Within r2SCAN+rVV10, the reaction MoO2Cl* → MoO2* + Cl* (further dissociation; following MoO2Cl2 → MoO2Cl* + Cl*; the grafted Mo is bonded to three Cu of the surface) on adsorbate-free Cu(111) (periodic surface cell, 0.88 nm²) is found to have a Bader charge of the reacting Cu atom at the transition state of 0.07 e, a Bader charge of the reacting Mo atom at the transition state of 1.74 e and a Bader charge of the reacting Cl atom at the transition state of -0.55 e.